DFT results

Compound & System & Functional & Remark & Product-state bond length of the newly formed H–Si bond [Å] \\
\hline
Si(001)-(2×1), bare except at the reaction site & reaction PH* → P* + H* (decomposition of an adsorbed fragment; the group's H moves to a surface Si atom that is two bonds from its site) bridging the two atoms of one dimer (Si and Si), 2.36 nm² supercell & r2SCAN+rVV10 & the path was followed in a higher electronic state & 1.49 \\